Simulation summary

According to DFT-LDA, CaMgCu (space group Pbcm) has an average DOS within approximately ±0.4 eV of the Fermi level of 0.545 states/eV per atom.
According to DFT (PBEsol), Cl substituting for Se (site 1 of 2) in Zr6C2NSe3 (space group C2/m) (1 in 9) has an average DOS within approximately ±0.4 eV of the Fermi level of 0.422 states/eV per atom.